1. Pb3CdS4 [C2/m]: DD-RSH-CAM computed smallest direct gap 1.637 eV
2. CuPt-type In0.5Al0.5P, 3 GPa: evGW0@r²SCAN computed smallest direct gap 2.832 eV; vs lab value: In0.5Al0.5P (alloy, F-43m): smallest direct gap 2.61 eV (film, 6e+17 carriers per cm³, p-type cladding layer in laser structure, photoreflectance)
3. ordered GaP0.8As0.2 [Imm2]: HSE06 computed smallest direct gap 2.281 eV; vs lab value: GaP0.8As0.2 (alloy, F-43m): smallest direct gap 2.44 eV (polycrystal, 1e+17 carriers per cm³, 300 K, electroreflectance)
4. BeAg2PbTe3Se [P1]: HSE06 (remark: doubtful) computed smallest direct gap 0.501 eV
5. CH2As4 [Pm]: r²SCAN+D3(BJ) (remark: doubtful: the gap is so narrow that the bands may be crossed or inverted) computed smallest direct gap 0.045 eV
6. ordered Hg0.5Zn0.5Te [P-4m2], biaxially strained by +1.5% in the (001) plane: GW (G0W0@r²SCAN) computed smallest direct gap 0.800 eV
7. ScTaO4 (scandium tantalate) [P2/c], fixed ScBiO4 cell: vdW-DF computed smallest direct gap 3.684 eV
8. KMgPCl6 [P312]: LMBJ computed smallest direct gap 3.729 eV
9. CdI2-type silicon disulfide, 1.5 GPa: DD-RSH-CAM computed smallest direct gap 3.030 eV
10. ordered In0.5Ga0.5As0.5P0.5 [I212121]: HSE06 computed smallest direct gap 1.340 eV
11. BeCdZn2Te4 [R3m]: HSE06 computed smallest direct gap 2.026 eV
12. CaZn2PCl3 [Pm], fixed CaZn2PBr3 cell: DD-PBE0 computed smallest direct gap 4.021 eV
13. SnCdSeTe [P63mc], fixed SnZnSeTe cell: RS-DDH computed smallest direct gap 1.056 eV
14. CdTiSO6 [P312]: evGW0@PBEsol computed smallest direct gap 4.566 eV
15. Na2HgGeSe4 [I-42m]: HSE06 computed smallest direct gap 2.076 eV
16. CoSbS [P213]: SCAN computed smallest direct gap 0.988 eV; vs lab value: CoSbS (pararammelsbergite type, Pbca): band gap 0.5 eV (thermal gap, from data above 600 K, resistivity vs temperature)